With transition-state theory on r2SCAN on r2SCAN+rVV10 geometries, we obtain for one N2 molecule in a-MgSiO<sub>3</sub> (remark: not checked against measurements; a learned potential made the glass; uncertain by an order of magnitude or more; a real film may be far more permeable; in some cells a lower path may be missing, or the top is approximate, as no saddle converged, or counted from a lower form of the glass, or one of the path's saddles is unconfirmed, so the barrier may be too low) a median log10 gas permeability over 5 cells (mol·m⁻¹·s⁻¹·Pa⁻¹, dilute limit, 25 °C) of -72.7, a median log10 gas permeability over 5 cells (mol·m⁻¹·s⁻¹·Pa⁻¹, dilute limit, 200 °C) of -51.7, a median log10 gas permeability over 5 cells (mol·m⁻¹·s⁻¹·Pa⁻¹, dilute limit, 400 °C) of -41.0 and a median log10 gas permeability over 5 cells (mol·m⁻¹·s⁻¹·Pa⁻¹, dilute limit, 900 °C) of -30.1. Calculations on BH<sub>2</sub>N(C(CH<sub>3</sub>)(NCH<sub>3</sub>))(CH<sub>3</sub>)* on Ni(111) with rev-vdW-DF2 (remark: this method missed its lab check on binding energies; a lower, chelated state may have been missed) yield a Gibbs free energy change on adsorption (harmonic) at 400 °C and 10 Pa of -0.21 eV. Calculations on a S<sub>P</sub>-N<sub>P</sub> pair in GaP (gallium monophosphide) (charge 0, spin 1/2, about Cs symmetry, nucleus: S with 4 Ga at 2.40 to 2.59 Å, part of the defect, 2.59 Å from the atom with the most spin) with PBEsol on HSE06 geometries (remark: this charge is never the stable one; the isotropic part lacks core polarization) yield an isotropic ³³S hyperfine constant of 70.2 MHz and a ³³S axial hyperfine coupling constant b (where A∥ = a + 2b) of 1.82 MHz. With RPBE//r2SCAN+rVV10, we obtain for the reaction O-H* + InMe2(dmp) → O-InMe(dmp)* + CH4 (first ligand exchange; dmp = 3-dimethylaminopropyl) on hydroxylated rutile SnO<sub>2</sub>(110) with 4.7 terminal and 4.7 bridging OH groups per nm² (A = 1.29 nm² per surface cell) (remark: not checked against measurements; sensitive to the slab's thickness) an adsorption energy prior to reaction, negative for binding of 0.42 eV. With r2SCAN on HSE06 geometries, we obtain for a Ti<sub>Mg</sub>-B<sub>Mg</sub> pair in MgO (magnesium monoxide) (charge -1, spin 1, about Cs symmetry, nucleus: O with 1 B at 1.35 Å, 4 Mg at 2.02 to 2.26 Å and 1 Ti at 2.28 Å, 2.28 Å from the atom with the most spin) a ¹⁷O quadrupole coupling constant of 0.77 MHz and a local spin population from Voronoi analysis of 0.063 electrons. Calculations on AlCl₃F* → AlCl₂F* + Cl* on Al/Ru-terminated RuAl(110) with optB88-vdW//rev-vdW-DF2 (remark: this method puts whole depositions too far uphill) yield a reaction energy E<sub>rxn</sub>, non-interacting separate adsorbates of -0.28 eV. With HSE06, we obtain for S on O's site in monoclinic ZrO2 [P21/c] (charge +3, spin 1/2, on the O site with 3 Zr at a mean 2.09 Å, about C1 symmetry, nucleus: O with 3 Zr at 2.11 to 2.27 Å and 1 S at 2.20 Å, 2.2 Å from the atom with the most spin) (remark: this charge is never the stable one) a Fermi contact hyperfine coupling a<sub>iso</sub> of ¹⁷O of -29.1 MHz, an A<sub>dip</sub>(¹⁷O) (A∥ = A<sub>iso</sub> + 2A_dip) of -21.2 MHz, a ¹⁷O quadrupole coupling constant of -3.28 MHz, an electric field gradient asymmetry parameter of 0.67, a local spin population from Voronoi analysis of 0.127 electrons and a net s-electron spin within the atom's projector augmented-wave sphere of 0.004 electrons. Calculations on the reaction Rh(acac)(cod)* → Rh(acac)* + cod* on Rh(211) precovered with 11.2 B per nm² (1.78 nm² cell, acac: acetylacetonate, cod: 1,5-cyclooctadiene) with optB88-vdW//rev-vdW-DF2 (remark: the same calculation in rev-vdW-DF2 missed its lab check on clean surfaces' barriers; the surface itself rearranges; the barrier may be far too high, as the path may not begin at the reactant's lowest pose; DFT didn't follow the whole path) yield an activation energy from the adsorbed reactant of 0.83 eV. Calculations on gaseous VH(vinyl)3 (name: hydridotrivinylvanadium) with binary-encounter-Bethe (BEB) theory on G0W0 levels//ωB97X-D3(BJ) (remark: not checked against measurements) yield a total electron ionization cross section at 8 eV of 0.0300 Å², a total electron ionization cross section at 10 eV of 0.315 Å², a total electron ionization cross section at 12 eV of 1.75 Å², a total electron ionization cross section at 15 eV of 4.30 Å², a total electron ionization cross section at 20 eV of 8.81 Å² and a total electron ionization cross section at 30 eV of 15.2 Å². Calculations on a Ga atom (bonded to 5 O; 2.18 Å from the defect) at an O vacancy holding one H (charge +1; as H on metal; the missing O was bonded to 2 Ga and 1 Zn; nearest metals Ga at 1.8 Å, Ga at 2.2 Å, Zn at 2.4 Å, Ga at 2.9 Å and Ga at 3.1 Å) in non-crystalline Ga-Zn oxide of metal composition Ga:Zn = 5:1 with r2SCAN (remark: such values missed their lab check; a learned potential made the glass) yield a ⁷¹Ga quadrupolar coupling constant C_Q of 24.8 MHz and a quadrupolar asymmetry parameter η<sub>Q</sub> of 0.64. With PBEsol on rescaled r2SCAN geometries, we obtain for a freestanding 3.66 nm thick membrane with (001) surface orientation, made of Al<sub>3</sub>Zr (zirconium trialuminide) [I4/mmm] (D0_23 structure, 25-layer slab, both surfaces Al-terminated, cut plane 2.14 Å above the next mixed Al/Zr layer) a g(E<sub>F</sub>), electronic density of states per atom at the Fermi level of 0.360 states/(eV atom). With collision-limit rate theory on PW6B95-D3(BJ)//ωB97X-D3(BJ), we obtain for the gas-phase oxidative addition Ru(acac)2(CO) + SiH2Cl2 → RuH(SiHCl2)(acac)2(CO) (acac: acetylacetonate) (remark: the same calculation in ωB97M-V missed its lab check on rates; no saddle was found, and the real rate may be far lower; may be far slower at low pressure; a second search found a slower path, over a saddle; the bond is only partly broken in the product) a log10 of an upper bound on the high-pressure-limit rate coefficient in cm³ molecule⁻¹ s⁻¹ at 100 °C of -9.6, a log10 of an upper bound on the high-pressure-limit rate coefficient in cm³ molecule⁻¹ s⁻¹ at 200 °C of -9.5, a log10 of an upper bound on the high-pressure-limit rate coefficient in cm³ molecule⁻¹ s⁻¹ at 300 °C of -9.5 and a log10 of an upper bound on the high-pressure-limit rate coefficient in cm³ molecule⁻¹ s⁻¹ at 400 °C of -9.7. With r2SCAN, we obtain for interstitial zinc diffusion in quartz-type germanium(IV) oxide (path: the lowest for long-range travel along one line, charge +2) (remark: a rival form or path lies close; not checked against measurements) a diffusion barrier at -1.5% volume change under isotropic (hydrostatic) strain of 0.183 eV, a diffusion barrier at +1.5% volume change under isotropic (hydrostatic) strain of 0.193 eV, an activation energy for migration under -2% biaxial strain in the (001) plane of 0.194 eV, an activation energy for migration under +2% biaxial strain in the (001) plane of 0.177 eV, an E<sub>m</sub> under [100] uniaxial stress at -1% strain (most favourable orientation) of 0.168 eV and an E<sub>m</sub> under [100] uniaxial stress at +1% strain (most favourable orientation) of 0.185 eV. Calculations on the recoil ejection of Si(CH3) from the surface of α-cristobalite SiO2(101) with 4.9 Si-CH3 per nm² (1.63 nm² cell, 0 K, initial velocity along the outward normal given to the whole Si(CH<sub>3</sub>) unit, which is anchored by 3 Si-O bonds and whose Si sits 2.42 Å below the top atom) with r2SCAN molecular dynamics (remark: not checked against measurements) yield an est. post-escape outward K.E. of SiO (recoil energy 27.35 eV) of 0.13 eV and an est. post-escape outward K.E. of SiO (recoil energy 28.85 eV) of 0.54 eV. Calculations on an O atom (neighbours Ga at 1.79 Å (which has 4 O), Ga at 1.82 Å (5 O)) in amorphous Ga<sub>2</sub>O<sub>3</sub> (defect-free, melt-quenched sample 6) with HSE06 ΔSCF on r2SCAN geometries (remark: not checked against measurements; a learned potential made the glass) yield a core-electron binding energy shift ΔCEBE of O 1s from the O mean in the defect-free film of -0.84 eV. Calculations on F⁻-mediated splitting of Zr(OH)<sub>3</sub>-OZr(OH)<sub>3</sub> (ZrO<sub>2</sub> model cluster) at its Zr–O bond under aqueous conditions (2 additional explicit waters, etchant concentration 1 mol/L, via initial coordination of the entering group to the metal) with LC-ωPBE-D3(BJ)/SMD//B3LYP-D4 (remark: this method missed its lab check; includes the metal's uptake of water; the metal may hold too few waters; forms with a further bridge, which can be much lower, were left out) yield a relative Gibbs energy of the pre-reactive complex (25 °C, separated reactants as zero) of -32.5 kJ/mol, a relative Gibbs energy of TS1 (Zr-F formation, 25 °C, separated reactants taken as zero) of -16.0 kJ/mol, a Gibbs free energy of the first intermediate (bond intact, new non-water ligand on the metal) relative to the separated reactants at 25 °C of -77.1 kJ/mol, a ΔG of TS2 vs. separated reactants (H transfer, 25 °C) of -32.9 kJ/mol, a ΔG(separated reactants → Int2) at 25 °C, with the bond still intact and a new ligand other than water on the metal of -80.0 kJ/mol and a G(TS3, Zr-O breaking) − ΣG(isolated reactants) at 25 °C of -27.1 kJ/mol. With optB88-vdW//rev-vdW-DF2, we obtain for the reaction Ru(C6H6)(chd)* → Ru(cyclo[CH2CHCHCHCHCH])(C6H6)* + H* on Ru(10-15) precovered with 5.9 O per nm² (1.69 nm² cell, chd: 1,3-cyclohexadiene) (remark: the same calculation in rev-vdW-DF2 missed its lab check on clean surfaces' barriers; the layer rearranges into a higher form than its reference, and a lower one may exist; an adsorbate's ring lies on the surface, and has nearly left its metal; the barrier may be far too high, as the path may not begin at the reactant's lowest pose; the search may have missed a lower arrangement of the layer; the barrier may be too low, as DFT didn't follow the whole path) an activation energy from the adsorbed reactant of 0.56 eV. With LAK ΔSCF on r2SCAN geometries, we obtain for a Zn atom (neighbours O at 1.91, 1.97 and 2.14 Å; H at 1.64 Å; nearest metal In at 3.03 Å; 1.64 Å from the defect) at an O vacancy holding one H (charge -1; as H on metal; the missing O was bonded to 1 In, 1 Ga and 2 Zn; nearest metals Zn at 1.6 Å, Ga at 1.7 Å, Zn at 2.0 Å, In at 2.6 Å and Zn at 3.2 Å) in a-InGaZnO (In:Ga:Zn = 4:2:3) (remark: not checked against measurements; a learned potential made the glass; it may ionize in a larger cell; metals trap two of the electrons, and in HSE06 such forms are almost never as stable as charge +1; without the cell's charged background, about 0.2 eV higher per unit of positive charge) a core-electron binding energy shift ΔCEBE of Zn 2p from the Zn mean in the defect-free film of 0.13 eV. With ωB97X-D3(BJ), we obtain for the pre-reactive complex for the protonolysis reaction Ta(CH<sub>3</sub>)<sub>2</sub>(OH)Cl<sub>2</sub> + H<sub>2</sub>O → Ta(CH<sub>3</sub>)(OH)<sub>2</sub>Cl<sub>2</sub> + CH<sub>4</sub> in the gas phase (singlet spin state) a H-C internuclear distance for the bond formed in going from reactants to products of 3.06 angstrom and a Mayer bond order (MBO) of the H–C bond created during the reaction of 0.00. Calculations on the reaction H* + H* → H2(g) (recombinative desorption) at neighbouring atoms of two dimers in one row (Ge-H and Si-H) on hydrogen-passivated germanium (001) surface with 2×1 periodicity (A = 2.56 nm² per surface cell) with HSE06-D3(BJ)//r2SCAN+rVV10 (remark: not checked against measurements) yield an overall reaction energy, products separated of 2.02 eV, a reaction energy with products still adsorbed of 1.94 eV and a desorption energy of the volatile product of 0.08 eV. Calculations on C interstitial near the interface of SiO<sub>2</sub> on the (0001) and (000-1) faces of 4H-SiC, model 3 (3.6 Å into the 4H-SiC from interface 2, the C face, (000-1), of 4H-SiC against SiO2, bonded to 1 C + 3 Si at charge +2, bonded to 1 C + 3 Si at charge -2) with r2SCAN (remark: one site in one model; includes a wider rearrangement of the stack; not converged with the cell's size; its depth differs with its charge; the same calculation in HSE06 missed its lab check) yield a -1/-2 CTL referenced to the 4H-SiC VBM of 2.10 eV. With HSE06, we obtain for the Si vacancy (V_Si) near the Al<sub>2</sub>O<sub>3</sub>/4H-SiC(0001) interface (z = 5.9 Å on the 4H-SiC side of interface 1 (Si-face (0001) 4H-SiC against Al<sub>2</sub>O<sub>3</sub>), bonded to 4 C atoms) (remark: one site in one model; the defect moves or rebonds away from this site) a total spin magnetic moment (q = 0) of 2 Bohr magnetons, a d<sub>min</sub>(C–C) across the vacancy, q = 0 of 1.57 angstrom and a highest Hirshfeld atomic spin density, on C, q = 0 of 0.48 Bohr magnetons. With ωB97M-V//ωB97X-D3(BJ), we obtain for gaseous Co(EtCp)F (name: (ethylcyclopentadienyl)fluorocobalt) (remark: not checked against measurements; a ground state's spin is unsure; spin-contaminated) an ionization energy (adiabatic) of 8.12 eV. Calculations on the gas-phase dissociative ionization e⁻ + CrO2(OEt)2 → CrO2(OEt)⁺ + OEt + 2 e⁻ with ωB97M-V//ωB97X-D3(BJ) (remark: not checked against measurements; a structure keeps a stray imaginary mode) yield a 0 K thermochemical threshold energy of 12.60 eV. Calculations on the aqueous cleavage of the As-O bond of As(OH)2-OAs(OH)2 (a cluster model of the native oxide of a III-V compound of As) by OH⁻ (explicit solvation by 3 further H2O, 1 mol dm⁻³ etchant, by an associative mechanism) with r2SCAN-D4/SMD//B3LYP-D4 (remark: this method missed its lab check; the change with temperature is unreliable) yield a log10 of the Eyring rate constant per bond (s⁻¹) at 80 °C and 1 M etchant of 5.9. With r2SCAN with semicore states, we obtain for an O atom (bonded to 3 Ga at 1.86 to 1.92 Å) in non-crystalline Ga-Zn oxide of metal composition Ga:Zn = 2:1 (defect-free, melt-quenched sample 8) (remark: such values missed their lab check; a learned potential made the glass) an electric quadrupole coupling constant C_Q of the O-17 nucleus of 6.29 MHz. With HSE06 (relaxed in HSE06), we obtain for F interstitial in low-density amorphous InGaZnO<sub>4</sub> (4.75 g/cm³) (site where it relaxes to a fluoride ion in charge state -1, F coordinated to two Zn atoms at 1.96 and 2.29 Å, E<sub>F</sub> at the CBM, relative to ½F<sub>2</sub>) (remark: a learned potential made the glass; not checked against measurements; one site in one model) an energy of formation for charge state -1 of -3.66 eV. Calculations on interstitial O near the a-ZrO<sub>2</sub>/a-SiO<sub>2</sub> interface (depth of 0.6 Å in amorphous ZrO<sub>2</sub> from interface 1, 2 O neighbor(s) in charge state +2, 2 Si and 1 Zr neighbor(s) in charge state -2) with r2SCAN (remark: one site in one model; includes a wider rearrangement of the stack; the defect moves or rebonds away from this site; not converged with the cell's size; an unsure charge correction; its depth differs with its charge; the same calculation in HSE06 missed its lab check) yield a (+1/-2) charge transition level above the VBM of amorphous ZrO<sub>2</sub> of 0.71 eV. Calculations on N<sub>O</sub> in c-diindium trioxide (charge +2, spin 1/2, about C1 symmetry, nucleus: O with 1 N at 1.39 Å and 2 In at 2.21 to 2.48 Å, 1.39 Å from the atom with the most spin) with PBEsol on HSE06 geometries yield a Fermi contact hyperfine coupling a<sub>iso</sub> of ¹⁷O of -12.6 MHz, an A<sub>dip</sub>(¹⁷O) (A∥ = A<sub>iso</sub> + 2A_dip) of -44.5 MHz, a ¹⁷O quadrupole coupling constant of -10.1 MHz and a local spin population from Voronoi analysis of 0.258 electrons. Calculations on the reaction Ge-S + H2 → Ge-H + H-S of one molecule with one Ge-S bond in a-GeS<sub>2</sub> (pre-reactive complex, one site selected for low E<sub>TS</sub>: d(Ge–S) = 2.33 Å, CN(attacked Ge) = 4 S, CN(leaving S) = 3 Ge, angles to the bond 76° and 81°) with r2SCAN+rVV10 (remark: a learned potential made the glass) yield a QTAIM charge of the attacked Ge center of 1.39 e, an AIM charge on the departing sulfur atom of -0.70 e, a Bader charge of the molecule's attacking hydrogen of -0.02 e and a net atomic charge of the transferred H from Bader analysis of 0.00 e. Calculations on CH<sub>3</sub>N(CH<sub>2</sub>)CH<sub>2</sub>CH<sub>2</sub>N(CH<sub>3</sub>)CH<sub>3</sub> on the Co/Si-terminated (110) surface of CoSi<sub>2</sub> with rev-vdW-DF2 yield a smallest bond length between C of the adsorbate and Si of the surface of 1.93 angstrom, a smallest bond length between N of the adsorbate and Si of the surface of 2.16 angstrom, a d<sub>max</sub>(C-N) within the adsorbate of 1.49 angstrom and a r(C–C) within the adsorbate of 1.52 angstrom. With r2SCAN, we obtain for Mg migration by the interstitial mechanism in TaN [P-62m] a magnesium Bader net charge in the minimum-energy state of 1.58 e, a magnetic moment of Mg in the lowest-energy state of 0 Bohr magnetons, a defect-induced volume change upon relaxation, lowest-energy state of 12.0 Å^3, a minimum Mg-N distance in the ground state of 2.05 angstrom and a minimum Mg-Ta distance in the ground state of 2.29 angstrom.